{"compound": "GaAl2Sb3", "space_group": "P3m1", "method": "evGW0@r2SCAN", "calculated band gap [eV]": 1.37}
{"compound": "trigonal W3SnS6Se2", "space_group": "P3m1", "method": "r2SCAN+D3(BJ)-ATM+SOC", "calculated band gap [eV]": 0.00}
{"compound": "trigonal CaScNi2As2", "space_group": "P-3m1", "method": "MS2", "calculated band gap [eV]": 0.00}
{"compound": "monoclinic Mg2AlGaAs2O2", "space_group": "Pc", "method": "r2SCAN+D3(BJ)", "calculated band gap [eV]": 1.61}
{"compound": "rhombohedral PbCd4SeTe4", "space_group": "R3m", "method": "PBEsol", "calculated band gap [eV]": 0.49}
{"compound": "tetragonal TaNbWRu", "space_group": "P4mm", "method": "r2SCAN+SOC", "calculated band gap [eV]": 0.00}
{"compound": "PdPtH6", "space_group": "R-3", "system": "+1.6% biaxial strain in the (10-10) plane", "method": "LDA", "calculated band gap [eV]": 0.00}
{"compound": "CaY3Pt4Cd2", "space_group": "C2", "method": "r2SCAN", "calculated band gap [eV]": 0.00}
{"compound": "orthorhombic SrMgZn2F8", "space_group": "Cmmm", "system": "+0.8% biaxial strain in the (001) plane", "method": "B1WC", "calculated band gap [eV]": 6.71}
{"compound": "orthorhombic HfV2Si6", "space_group": "C222", "method": "r2SCAN+SOC", "calculated band gap [eV]": 0.00}
{"compound": "RuPtAgAl", "space_group": "F-43m", "method": "BLYP", "calculated band gap [eV]": 0.00}
{"compound": "tetragonal Ag2InBS4", "space_group": "I-4", "system": "on the lattice of Ag2GaBS4", "method": "PBEsol", "calculated band gap [eV]": 1.22}